## the gas-phase dissociative electron attachment e⁻ + pyrazole → C3H3N2⁻ (SMILES C1=C[N]N=C1) + H
PBE0-D3(BJ)//ωB97X-D3(BJ) results
remark: not checked against measurements
thermochemical threshold energy at 0 K: 1.77 eV

## Si(100) 2×1 with both atoms of every dimer bearing one Cl, etch step (*Si)2GeCl2 + Cl2(g) → (*Si)GeCl3 + *SiCl (Cl2 breaking the Ge-Si back bond; once the site has reacted with 1 Cl2; Ge in place of the reacting Si atom), 1.18 nm² cell
transition-state theory on HSE06-D3(BJ)//r2SCAN+rVV10 results
remark: r2SCAN+rVV10 missed its lab check on barriers; a lower path may exist; includes the strain of a crowded layer
log10 of the rate of crossing the barrier in s⁻¹ (from the gas at 1 Torr, per free site, 25 °C): -7.2
log10 of the rate of crossing the barrier in s⁻¹ (from the gas at 1 Torr, per free site, 250 °C): -3.2
log10 of the rate of crossing the barrier in s⁻¹ (from the gas at 1 Torr, per free site, 600 °C): -0.9
log10 of the rate constant of crossing the barrier in s⁻¹ (from the adsorbed state, 25 °C): -0.4
log10 of the rate constant of crossing the barrier in s⁻¹ (from the adsorbed state, 250 °C): 4.7

## clean Ru(0001), reaction MoO2Cl2 → MoOCl2* + O* (dissociative adsorption), 1.01 nm² cell
RPBE//r2SCAN+rVV10 results
remark: not checked against measurements; other bonds change too
reaction energy (from the separated reactants to the product): -1.29 eV

## amorphous SiO2 with 4.1 OH per nm², reaction [C6H4N3]* + MoCl5 → Cl* + [C6H4N3]MoCl4 at a full inhibitor layer of benzotriazole (bound by benzotriazole + OH* → C6H4N3* + H2O; 2.1 per nm²), less one molecule per cell,, 1.45 nm² cell, gas at 10 Pa
transition-state theory on r2SCAN+rVV10 results
remark: not checked against measurements; from a constrained structure, not a true saddle; one patch of a glass that a learned potential made; the reference layer relaxed to a lower form; the slab has a lower form; with estimated vibrations
log10 of the net rate per site in s⁻¹, ignoring competing reactions (250 °C): -9.9
log10 of the net rate per site in s⁻¹, ignoring competing reactions (400 °C): -7.9
log10 of the net rate per site in s⁻¹, ignoring competing reactions (550 °C): -6.6